clean Al(100) surface, recoil ejection of Al from the surface, kick 25° from the outward normal at a random open azimuth to the Al atom, which has 8 Al-Al bonds to the surface and is outermost, 1.27 nm² cell at 0 K, one trajectory after a recoil of 5.666 eV by r2SCAN molecular dynamics => greatest force pulling the Al back 1.20 eV/Å, rise of the Al at the greatest force 2.79 Å, angle of its flight from the normal (as the Al comes clear) 62 degrees, kinetic energy of its lateral motion (as the Al comes clear) 1.25 eV, kinetic energy of the slab (as the Al comes clear) 0.08 eV, largest displacement in the slab (as the Al comes clear) 0.34 Å